DFT results

* BSe [R-3m]: PBEsol on HSE06 bands with spin–orbit coupling (remark: doubtful) hole mobility μh at 300 K (averaged over directions) 313.1 cm²/(V s), out-of-plane (c-axis) hole mobility at 300 K 561.5 cm²/(V s), μh (300 K, perpendicular to the strained plane) 561.5 cm²/(V s)
* Li2LaAlTe4 [P2/m]: r2SCAN (remark: without LO-TO splitting) highest Γ-point phonon frequency 294 cm-1
* tetragonal Rh3Pt [P4/mmm], fixed PtAu3 cell: SCAN+rVV10 calculated energy gap 0.00 eV
* cubic Mo7Nb [Im-3m]: r2SCAN-L D(E) averaged from about 0.2 eV below to about 0.2 eV above EF 0.614 states/eV per atom
* monoclinic Al4GaInN5As [Cm]: HSE06 formation enthalpy -0.79 eV/atom
* tetragonal SrCs2F4 [I4/mmm], +1% (001) biaxial strain, out-of-plane dimension fixed: PBEsol+D3(BJ) (remark: without LO-TO splitting) highest Γ-point phonon frequency 407 cm-1
* GaAg3 [P-6m2]: r2SCAN electron-phonon resistivity at 300 K 6.5 uOhm cm
* orthorhombic ordered TlOCl0.5I0.5 [Pmm2], +1.2% (001) biaxial strain: r2SCAN (remark: doubtful: the gap is so narrow that the bands may be crossed or inverted) calculated direct band gap 0.297 eV